{"compound": "SrNi₂In₉", "space_group": "P6/mmm", "method": "DFT-r2SCAN", "states at the Fermi level per eV per atom of its element (Sr 4d)": 0.33, "states at the Fermi level per eV per atom of its element (Ni 3d)": 0.52, "states at the Fermi level per eV per atom of its element (In 5s)": 0.14, "states at the Fermi level per eV per atom of its element (In 5p)": 0.22}
{"compound": "Sc3Ga5", "space_group": "Pnma", "method": "DFT-r2SCAN", "states at the Fermi level per eV per atom of its element (Sc 3d)": 0.70, "states at the Fermi level per eV per atom of its element (Ga 4s)": 0.030, "states at the Fermi level per eV per atom of its element (Ga 4p)": 0.27}
{"compound": "Sr₃LaRh₈", "space_group": "R3m", "method": "DFT-r2SCAN", "states at the Fermi level per eV per atom of its element (Sr 4d)": 0.15, "states at the Fermi level per eV per atom of its element (La 5d)": 0.21, "states at the Fermi level per eV per atom of its element (La 4f)": 0.052, "states at the Fermi level per eV per atom of its element (Rh 4d)": 1.31}
{"compound": "BaGa₂Bi₂", "space_group": "I4/mmm", "method": "r²SCAN+rVV10", "states at the Fermi level per eV per atom of its element (Ba 5d)": 0.22, "states at the Fermi level per eV per atom of its element (Ga 4s)": 0.080, "states at the Fermi level per eV per atom of its element (Ga 4p)": 0.17, "states at the Fermi level per eV per atom of its element (Bi 6s)": 0.025, "states at the Fermi level per eV per atom of its element (Bi 6p)": 0.33}